First-principles data

HSE06 predicts that substitutional potassium on the titanium site in anatase (titanium dioxide) has an E(+3/+2) - E_VBM of 1.00 eV, an E_CBM - E(+3/+2) of 2.67 eV, an E(-1/-3) - E_VBM of 2.21 eV and an E_CBM - E(-1/-3) of 1.46 eV.
r2SCAN with HSE06 band edges predicts that Sr replacing Ag (Sr_Ag) in AgBi2InS5 [Cmc21] has an E(+1/0) - E_VBM of 1.85 eV and an E_CBM - E(+1/0) of 0.01 eV.